Ba3GeS2O3 (space group R3m) by hybrid DFT (HSE06) (remark: doubtful: it includes the strain energy of another functional's geometry) -> alloy formation enthalpy from the P-43m parent compounds Ba3GeO5 and Ba3GeS5 26.59 meV/atom